{"compound": "Lu2Co3NiSi4", "space_group": "C222", "method": "PET-OMat-S (machine-learned potential)", "lowest optical phonon at the zone centre (negative if imaginary) [cm⁻¹]": 88.18}
{"compound": "NaNCO", "space_group": "R3m, No. 160", "system": "at 4 GPa", "method": "DFT-PBEsol", "lowest optical phonon at the zone centre (negative if imaginary) [cm⁻¹]": 147.8, "mean electronic relative permittivity": 2.313, "long-wavelength refractive index (mean over directions)": 1.521, "birefringence (extraordinary less ordinary index)": 0.270, "expt.": "NaNCO (F5_1 type, R3m) at ambient pressure: refractive index 1.389 (at 589 nm, in the basal plane)"}
{"compound": "HfSeCl2", "space_group": "R3m, No. 160", "method": "MACE-MPA-0 (machine-learned potential)", "lowest optical phonon at the zone centre (negative if imaginary) [cm⁻¹]": 20.48}
{"compound": "In6N5As", "space_group": "P31m, No. 157", "method": "PET-OMAD-S (machine-learned potential)", "lowest optical phonon at the zone centre (negative if imaginary) [cm⁻¹]": 69.55}
{"compound": "Ga4AsBi3", "space_group": "P-43m, No. 215", "method": "PET-MAD-S 1.6 (machine-learned potential)", "lowest optical phonon at the zone centre (negative if imaginary) [cm⁻¹]": 46.15}
{"compound": "NbSn3S7Se", "space_group": "R3m, No. 160", "method": "MACE-MPA-0 (machine-learned potential)", "lowest optical phonon at the zone centre (negative if imaginary) [cm⁻¹]": 43.58}
{"compound": "Mg5RhZn", "space_group": "P4/mmm", "method": "PET-OMAD-S (machine-learned potential)", "lowest optical phonon at the zone centre (negative if imaginary) [cm⁻¹]": 98.57}
{"compound": "TlTe", "space_group": "I4/mcm", "system": "on the lattice of TlSe", "method": "BLYP", "lowest optical phonon at the zone centre (negative if imaginary) [cm⁻¹]": 19.68}
{"compound": "Co4PtRh3", "space_group": "R3m, No. 160", "method": "MACE-MPA-0 (machine-learned potential)", "lowest optical phonon at the zone centre (negative if imaginary) [cm⁻¹]": 45.51}
{"compound": "HfNbMn3Ge4", "space_group": "Fmm2, No. 42", "method": "MACE-MPA-0 (machine-learned potential)", "lowest optical phonon at the zone centre (negative if imaginary) [cm⁻¹]": 86.27}
{"compound": "CoAu4Ni2Cu", "space_group": "P4mm", "method": "PET-OMat-S (machine-learned potential)", "lowest optical phonon at the zone centre (negative if imaginary) [cm⁻¹]": 48.66}
{"compound": "MgCd3Zn2Se6", "space_group": "Cm, No. 8", "method": "PET-OMat-S (machine-learned potential)", "lowest optical phonon at the zone centre (negative if imaginary) [cm⁻¹]": 37.35}
{"compound": "HfZrS2Te2", "system": "ultrathin sheet, uniaxially strained in-plane by +1%, normal to a shortest lattice vector", "method": "CHGNet 0.3.0 (machine-learned potential)", "lowest optical phonon at the zone centre (negative if imaginary) [cm⁻¹]": -27.93}
{"compound": "Sr2WTiO6", "space_group": "C2/m, No. 12", "method": "DFT-HSE06", "lowest optical phonon at the zone centre (negative if imaginary) [cm⁻¹]": 71.90}
{"compound": "TiIr2", "space_group": "I41/amd", "method": "SevenNet-l3i5 (machine-learned potential)", "lowest optical phonon at the zone centre (negative if imaginary) [cm⁻¹]": 51.68}
{"compound": "CrRu2Pt6", "space_group": "C2/m, No. 12", "method": "DFT-PBEsol", "remark": "not the ground state", "lowest optical phonon at the zone centre (negative if imaginary) [cm⁻¹]": 69.32}